Simulation summary

When orthorhombic LaNbO6Sr2 (space group Pmm2, no. 25) is calculated with GGA-PBEsol, the mean electron mass is 0.55 electron masses.
We ran GGA-PBEsol on cubic ordered In0.5Al0.5Sb (space group F-43m, no. 216) and found that its mean electron mass is 0.04 electron masses.